Computed values

## monoclinic HfO2 (P2_1/c), N at an interstitial site, spin-polarized, total moment 0 μB at charge state +3 and 1 μB at charge state +2
HISS + one-dimensional multiphonon theory with HSE06 coupling results
remark: the host also self-traps holes; the repulsion is overstated; such values missed their lab check badly, and real capture can be far faster
direct multiphonon hole capture cross-section at room temperature, charge state +2: 1.4e-20 cm²